DFT results

monoclinic Cu2Se2SiTe2Zn in C2, No. 5, (100) surface, top layer a half-occupied layer of Cu, then Te by r2SCAN → γ_surf 0.36 J/m2
orthorhombic La5P2Si2 in Cmce, No. 64, (110) surface, top layer a half-occupied layer of La, then La and Si by r²SCAN+rVV10 → γ_surf 1.16 J/m2
orthorhombic In2La in Imma, No. 74, (001) surface, top layer La, then 2 In by r2SCAN → γ_surf 0.83 J/m2
IrSb2 in P21/c, (100) surface, ending in Sb over Ir by r2SCAN → γ_surf 1.19 J/m2
monoclinic zirconium tritelluride in P2_1/m, No. 11, (101) surface, top layer Te, then Zr, Te, Te and Te by r²SCAN+rVV10 → γ_surf 0.38 J/m2
CrRhSnO6 in P42nm, (110) surface, ending in 3 O over Cr2Rh2Sn2O6 by r2SCAN → γ_surf 1.15 J/m2
elpasolite Rb2NaYF6 in Fm-3m, (100) surface, ending in half a plane of Rb2F2 over NaYF4 by r2SCAN → γ_surf 0.40 J/m2
n = 2 Ruddlesden–Popper Ba3Hf2S7, (001) surface, top layer S, then Ba by r²SCAN+rVV10 → γ_surf 0.47 J/m2
Ni2Si3 in P63/mmc, (10-10) surface, ending in half a plane of Si over NiSi by r2SCAN → γ_surf 1.60 J/m2
Cs3B6H12Se4Br in P63mc, (11-20) surface, ending in 2 H over Cs by r2SCAN → γ_surf 0.22 J/m2
monoclinic Ba2Ir3O10 in C2/m, No. 12, (001) surface, top layer a half-occupied layer of O, then IrO2 by r2SCAN → γ_surf 0.79 J/m2
Heusler LuNi2Sn, (100) surface, top layer a half-occupied layer of Ni, then LuSn by r2SCAN → γ_surf 1.66 J/m2